compound, symmetry, functional, result
Er4Pt9Al24, P-1, DFT (r2SCAN), stiffness coefficient c45 -0.6 GPa; stiffness coefficient c46 1.5 GPa; stiffness coefficient c56 -1.3 GPa
CuF₈SrZn₂, Cmmm, r2SCAN+U, copper site moment 0.82 Bohr magnetons
Ge₄In₂Rh₄Sr, I4̄2m, DFT (r2SCAN), EFG V_zz (In) -21.7 ×10²¹ V/m²; EFG asymmetry (In) 0.53; magnitude of e²qQ/h at the In site 405 MHz; highest pure quadrupole resonance frequency of indium 66.0 MHz; EFG V_zz (Ge) -19.0 ×10²¹ V/m²; EFG asymmetry (Ge) 0.19
MgGa2Cl6, C2/c, r2SCAN+rVV10, calculated E_gap 3.8 eV
C₇H₆N₆O₆, P1̄, r2SCAN+rVV10, stiffness coefficient c45 1.3 GPa; stiffness coefficient c46 1.1 GPa; stiffness coefficient c56 1.8 GPa
Br₆Cs₂SnV, Fm3̄m, r2SCAN+U+rVV10, electron effective mass m* 1.10 m_e
AgF₆Fr₂In, Fm3̄m, DFT (r2SCAN), avg. Bader charge (Fr) 0.94 e; avg. Bader charge (Ag) 0.81 e; avg. Bader charge (In) 2.16 e; avg. Bader charge (F) -0.81 e
Ge₂P₂S₆, P2₁/c, DFT (r2SCAN), EFG V_zz (Ge) -8.75 ×10²¹ V/m²; EFG asymmetry (Ge) 0.56; magnitude of e²qQ/h at the Ge site 41.5 MHz; highest pure quadrupole resonance frequency of germanium 6.73 MHz; EFG V_zz (P) -0.48 ×10²¹ V/m²; EFG asymmetry (P) 0.92
C4H12CuN10O8, P21/c, r2SCAN+rVV10, "b-axis hole mass m_h,b 7.0 m_e; hole effective mass m_h* at 24° from the (100) normal 20 m_e"
Ga₂MgNb, P4/mmm, DFT (r2SCAN), volume 16 Å³/atom
AsIrLa, I4₁md, DFT (r2SCAN), magnitude of e²qQ/h at the As site 14.9 MHz; highest pure quadrupole resonance frequency of arsenic 7.44 MHz
NiPtZnIn, F-43m, DFT (r2SCAN), Ni-3d N(E_F) per eV per Ni atom 0.78; Pt-5d N(E_F) per eV per Pt atom 0.30; Zn-3d N(E_F) per eV per Zn atom 0.009; In-5s N(E_F) per eV per In atom 0.064; In-5p N(E_F) per eV per In atom 0.39